First-principles data

r²SCAN+U run on InCrTaO₆ (P4₂nm) finished: mean Bader basin volume (In) = 11.3 Å³, mean Bader basin volume (Cr) = 6.9 Å³, mean Bader basin volume (Ta) = 9.1 Å³, mean Bader basin volume (O) = 12.4 Å³
r²SCAN run on LiCaUN₃ (P2₁/m) finished: distance to the next valence band = 0.07 eV
r²SCAN run on Pd2Cu3 (C2/m) finished: elastic constant (C46) = -7.1 GPa
r²SCAN run on V8Mn2Fe (C2/m) finished: electrons per atom (filled shells, V 3d) = 4.0, band centre from the Fermi level (filled shells, V 3d) = -1.73 eV, electrons per atom (filled shells, Mn 3d) = 5.9, band centre from the Fermi level (filled shells, Mn 3d) = -2.02 eV, electrons per atom (filled shells, Fe 3d) = 6.8, band centre from the Fermi level (filled shells, Fe 3d) = -2.41 eV
r²SCAN run on LaPt2AuSi (P4/nmm) finished: states at Fermi level with spin-orbit coupling = 0.49 per eV per atom
r²SCAN run on Ta₆NbW (Cmmm) (remark: metallic, and in good metals electrons carry most of the heat) finished: bulk over shear modulus = 3.21, longitudinal sound speed = 4.32 km/s, transverse sound speed = 2.03 km/s, mean sound speed = 2.28 km/s, Debye temperature = 260 K, minimum lattice thermal conductivity = 0.69 W/(m K)
r²SCAN+rVV10 run on Sr₂RhSi (R3m) finished: states at the Fermi level per eV per atom of its element (Sr 4d) = 0.59, states at the Fermi level per eV per atom of its element (Rh 4d) = 0.67, states at the Fermi level per eV per atom of its element (Si 3p) = 0.85
r²SCAN run on β-PrZnPO (R-3m) finished: distance to the next valence band = 0.00 eV
r²SCAN run on LaMg₂Ga₆ (P6/mmm) finished: nearest neighbours (Ga–Ga) = 2.37 Å, nearest neighbours (Mg–Ga) = 3.20 Å, nearest neighbours (La–Ga) = 3.23 Å
r²SCAN run on Ni₈IrPt₂ (P1̄) finished: site moments (Ir) = 0.76 μB, site moments (Pt) = 0.40 μB
r²SCAN+rVV10 run on C₆H₁₄Bi₂I₈N₂O₄S₂ (P2₁) finished: electrons per atom (filled shells, S 3p) = 3.9, band centre from the valence band top (filled shells, S 3p) = -2.79 eV, electrons per atom (filled shells, I 5p) = 5.4, band centre from the valence band top (filled shells, I 5p) = -1.22 eV
r²SCAN run on YFeCo (P6̄m2) finished: elastic constant (C11) = 199 GPa, elastic constant (C12) = 114 GPa, elastic constant (C13) = 50.5 GPa, elastic constant (C33) = 166 GPa, elastic constant (C44) = 50.6 GPa
r²SCAN+rVV10 run on RbNaZnS₂ (C2/c) finished: field gradient Vzz (Rb) = 4.08 ×10²¹ V/m², field gradient's asymmetry (Rb) = 0.29, quadrupole coupling size (Rb) = 13.2 MHz, highest NQR line (Rb) = 6.67 MHz, field gradient Vzz (Na) = 1.06 ×10²¹ V/m², field gradient's asymmetry (Na) = 0.14
r²SCAN run on Ag6Au2Al (C2/m) finished: formation energy = -0.1 eV/atom
HSE06 run on K₂(N₃)Br (P4/mbm) finished: calculated least direct gap = 5.06 eV, calculated band gap with spin-orbit coupling = 5.07 eV
r²SCAN run on Ir2FeSi (P4/mmm), 193Ir Mössbauer spectrum finished: isomer shift against Ir metal (Ir) = -0.22 mm/s
r²SCAN run on NpBe₂Si₂ (P4/nmm) finished: states at the Fermi level = 0.33 per eV per atom
r²SCAN+rVV10 run on AlCl₂F (Immm) finished: nearest neighbours (Al–F) = 1.81 Å, nearest neighbours (Al–Cl) = 2.31 Å
r²SCAN run on La₂Pt₄Ga₃Si (P4̄m2) finished: resistivity times mean free path along worst axis = 45.2 ×10⁻¹⁶ Ω m²
r²SCAN run on BaMg₂Zn₆ (Immm) finished: field gradient Vzz (Ba) = 3.68 ×10²¹ V/m², field gradient's asymmetry (Ba) = 0.25, quadrupole coupling size (Ba) = 21.0 MHz, highest NQR line (Ba) = 10.6 MHz, field gradient Vzz (Mg) = -0.68 ×10²¹ V/m², field gradient's asymmetry (Mg) = 0.91
r²SCAN+rVV10 shifted to the HSE06 gap run on PtS₂ (platinum(IV) sulfide) (Pbca) finished: refractive index at long wavelengths = 2.94, electronic permittivity = 8.64, refractive index at 589 nm = 3.23, birefringence at long wavelengths = 0.803, birefringence at 589 nm = 1.009, onset of direct absorption at 1 per μm = 2.70 eV
r²SCAN+rVV10 run on TlScTe2 (P63/mmc) finished: nearest neighbours (Sc–Te) = 2.94 Å, nearest neighbours (Tl–Te) = 3.42 Å
r²SCAN run on Ca₃Pt₄Ga₂ (C2/m) finished: resistivity times mean free path along worst axis = 48.0 ×10⁻¹⁶ Ω m²
r²SCAN shifted to the HSE06 gap run on Rb2AlPu3O12 (R-3m) finished: refractive index at 589 nm (across c) = 2.54, refractive index at 589 nm (along c) = 2.22
r²SCAN+rVV10 run on Cd2AuGaTe4 (I-42m) finished: mean Bader charge (Cd) = 0.58 e, mean Bader charge (Au) = -0.22 e, mean Bader charge (Ga) = 0.72 e, mean Bader charge (Te) = -0.41 e
r²SCAN+U run on TlCo₃O₆ (C2/m) finished: elastic constant (C11) = 317 GPa, elastic constant (C12) = 84.7 GPa, elastic constant (C13) = 65.6 GPa, elastic constant (C22) = 329 GPa, elastic constant (C23) = 69.2 GPa, elastic constant (C33) = 209 GPa
r²SCAN+U run on Cu₃O₂(SeO₄) (Cmcm) finished: magnetic moment = 0.0 μB/atom
r²SCAN run on RbNa(O2)2 (P-1) finished: mean Bader charge (Rb) = 0.88 e, mean Bader charge (Na) = 0.91 e, mean Bader charge (O) = -0.45 e
r²SCAN run on Mn₆GeSi (P4/mmm) finished: mean interband ε2 from 800 to 2500 nm = 24
r²SCAN run on Sc₃Pt (Cmcm) finished: resistivity times mean free path along worst axis = 73.2 ×10⁻¹⁶ Ω m², spin polarisation of current = 8 %
HSE06 run on BaCe2NiS5 (I4/mcm) finished: calculated band gap = 2.1 eV
r²SCAN run on Al2SnS4 (Cccm) finished: nearest neighbours (Al–S) = 2.24 Å, nearest neighbours (Sn–S) = 3.06 Å